DFT results

Ga5As3Sb2 (space group C2) by PBE => E_form -0.3 eV per atom
cubic boron nitride, (110) facet, 6.4 Å thick layer by PBE => ionization potential (IP) 6.5 eV
ordered Cd0.75Zn0.25Se0.25S0.75 (space group Pmm2) by Stillinger-Weber (force field) => compression modulus 65 GPa
TaTiSi2 (space group R-3m), neutral Ta-on-Ti antisite, 28-atom simulation cell by PBE => density of electronic states g(E) within roughly 0.4 eV on either side of the Fermi level 0.584 states/eV per atom
Si3Ge2Sn (space group Imm2), (010) facet, H-terminated 8.1 Å slab by PBEsol => ionization potential (IP) 4.4 eV
Ti4ZnAs4Se (space group I4/mmm), (001) facet, 7.6 Å thick layer by SevenNet-l3i5 (machine-learned potential) => surface energy 0.5 J/m2
ordered Hf0.5Ti0.5Si0.5Ge0.5 (space group Pmmm) by LDA (remark: doubtful: it includes the strain energy of another functional's geometry) => mixing energy relative to Ti2SiGe and Hf2SiGe in the Pmmm structure 29.74 meV atom⁻¹
HfZrSi2 (space group Pmn21) by PBEsol => density of electronic states g(E) within roughly 0.2 eV on either side of the Fermi level 0.246 states/eV per atom
Ba3SrMn4O12 (space group P-3m1) by PBE (remark: not the ground state) => net spin moment 0.6 Bohr magnetons per atom
ordered GaTe0.5Se0.5 (space group Cm), two-dimensional crystal, 1-layer by PBE+D3(BJ) => E_form -0.4 eV per atom
alpha-pentatantalum trisilicide (space group I4/mcm) by rSCAN => density of electronic states g(E) within roughly 0.4 eV on either side of the Fermi level 0.342 states/eV per atom
Fe7Co (space group I4/mmm), neutral Co vacancy, under -2.4% of biaxial strain in the (001) plane, 32-atom cell, Co-rich by PBE (remark: doubtful: it includes the strain energy of another functional's geometry) => formation enthalpy 1.8 eV